{"formula": "K3AsS4 (potassium thioarsenate)", "sg": "Pnma, #62", "xc": "DFT-r2SCAN", "bandgap (r2SCAN, SOC not included) [eV]": 2.55}